Simulation summary

1. Ru(CO)₄* → Ru(CO)₃* + CO* step on Al-terminated RuAl(100) already holding 7.4 CO* per nm², surface cell area 1.07 nm²: rev-vdW-DF2 Ru–C distance in the transition state, breaking bond 2.65 angstrom, modulus of the imaginary harmonic frequency of the transition structure on a rigid slab 50 cm⁻¹, q_Bader(ads) at the TS -1.79 e, zero-point vibrational energy correction to the forward reaction barrier -0.01 eV
2. reaction Ru(cymene)(chd)* → Ru(cymene)* + chd* on Ru(10-15) precovered with 5.9 CO per nm², 1.69 nm² cell, chd: 1,3-cyclohexadiene, cymene: p-cymene: rev-vdW-DF2 Ru–C distance in the transition state, breaking bond 2.60 angstrom, modulus of the imaginary harmonic frequency of the transition structure on a rigid slab 61 cm⁻¹, q_Bader(ads) at the TS 0.01 e, zero-point vibrational energy correction to the forward reaction barrier 0.02 eV